AlInN2 (No. 156), +2% biaxial strain in the (11-20) plane by GW (G0W0@PBE) => computed electronic band gap 1.6 eV; vs expt.: Al0.5In0.5N (alloy, wurtzite, P63mc): optical gap = 2.56 eV (film, sputtered on sapphire, degenerate n-type 10^20-10^21 cm-3, Burstein-Moss shifted)